Simulation summary

Within r2SCAN shifted to the HSE06 gap, Y<sub>6</sub>AgSi<sub>2</sub>S<sub>14</sub> in P1 is found to have a refractive index at long wavelengths of 2.86, an electronic permittivity of 8.20, a refractive index at 589 nm of 2.70, a birefringence at long wavelengths of 0.309, a birefringence at 589 nm of 0.134 and an onset of direct absorption at 1 per μm of 0.80 eV.
K<sub>2</sub>CdZnAs<sub>2</sub> in Ibam was studied in r2SCAN+rVV10 shifted to the HSE06 gap, where its refractive index at long wavelengths equals 2.91, its electronic permittivity equals 8.46, its refractive index at 589 nm equals 3.36, its birefringence at long wavelengths equals 0.245, its birefringence at 589 nm equals 0.209 and its onset of direct absorption at 1 per μm equals 1.32 eV.